{"formula": "Y5MgS6", "sg": "C2/m", "xc": "r²SCAN", "resistivity–mean free path product along the worst axis [×10⁻¹⁶ Ω m²]": 28.0}
{"formula": "tetragonal InNb₂Ta", "sg": "P4/mmm", "xc": "r²SCAN", "resistivity–mean free path product along the worst axis [×10⁻¹⁶ Ω m²]": 23.6}